crystal & theory & remark & result \\
\hline
SiH2F adsorbed on Si-terminated C49-TiSi2(021) (axes a < c < b) & rev-vdW-DF2 & - & minimum Si-Si bond length between adsorbate and surface 2.30 Å; shortest Si–Ti bond length between adsorbate and surface 2.87 Å; shortest H–Ti bond length between adsorbate and surface 1.95 Å; fluorine–silicon bond length in the adsorbate 1.61 Å; longest silicon-hydrogen bond length in the adsorbate 1.56 Å \\
SiClF adsorbed on the Si-terminated (10-11) surface of hexagonal MoSi2 & rev-vdW-DF2 & some starts fell apart, so it may be short-lived & minimum Si-Si bond length between adsorbate and surface 2.45 Å; shortest Si–Mo bond length between adsorbate and surface 2.47 Å; fluorine–silicon bond length in the adsorbate 1.62 Å; silicon–chlorine bond length in the adsorbate 2.08 Å \\